First-principles data

Formula	Space group	Case	Method	Remark	Substitution energy [eV]
stibnite antimony trisulfide	Pnma	substitutional bromine impurity at the sulfur site (BrS) (3-fold site), site fraction 1/24	MACE-MPA-0 (machine-learned potential)	doubtful: it includes the strain energy of another functional's geometry	-0.46
wolframite-type scandium niobate	P2/c	substitutional barium impurity at the scandium site (BaSc), site fraction 1/4	r2SCAN+D3(BJ)	-	5.55
rhombohedral Sr₄HgPb₂	R3̄m	substitutional gallium impurity at the lead site (GaPb), site fraction 1/8	r2SCAN	-	1.40
tetragonal ordered Ta₀.₈Nb₀.₂Ir	P4/mmm	substitutional scandium impurity at the tantalum site (ScTa) (site 2 of 2), site fraction 1/16	r2SCAN	-	-0.14
orthorhombic La₂Pd₄ZnAl₃	C222	substitutional gallium impurity at the aluminum site (GaAl) (4-fold site), site fraction 1/9	MACE-MPA-0 (machine-learned potential)	doubtful	0.01
orthorhombic copper zinc silicon selenide	-	substitutional lead impurity at the silicon site (PbSi), site fraction 1/4	optB86b-vdW	doubtful: it includes the strain energy of another functional's geometry	1.02
monoclinic BaZrAs₂O₈	C2/m	substitutional strontium impurity at the barium site (SrBa), site fraction 1/4	r2SCAN+D3(BJ)-ATM	doubtful: it includes the strain energy of another functional's geometry	0.28
tetragonal MgSc₄Zr	P4/mmm	substitutional niobium impurity at the scandium site (NbSc) (next to 8 Sc and 4 Zr), site fraction 1/16	r2SCAN+SOC	-	0.28
TiPtSe₄	-	substitutional indium impurity at the titanium site (InTi) in a sheet, site fraction 1/6	r2SCAN	-	3.04
trigonal tantalum diboride (TaB₂)	P3̄m1	substitutional zinc impurity at the tantalum site (ZnTa), site fraction 1/18	HSE06	doubtful: it includes the strain energy of another functional's geometry	2.67
Sr4PtAg	P4/mmm	Hg substituting for Ag, 1 in 4	PET-OMat-S (machine-learned potential)	-	-0.35
V4InC2Sb	P-6m2	W substituting for V (site 2 of 2), 1 in 16	r2SCAN	-	1.03
monoclinic ordered In₁.₅Al₀.₅NAs	Cm	substitutional germanium impurity at the indium site (GeIn) (next to 1 N), site fraction 1/12	PBEsol	-	-0.34
triclinic ordered SrHf₀.₇₅Ti₀.₂₅O₃	P1̄	substitutional nitrogen impurity at the oxygen site (NO) (site 5 of 6), site fraction 1/24	PBEsol	-	5.60
orthorhombic Ca₅Ag₂Al	Fmmm	substitutional germanium impurity at the aluminum site (GeAl), site fraction 1/4	PET-OMat-S (machine-learned potential)	-	-0.93
Ca2Pt4ZnSn3	C222	In substituting for Sn (4-fold site), 1 in 9	LDA	doubtful: it includes the strain energy of another functional's geometry	0.18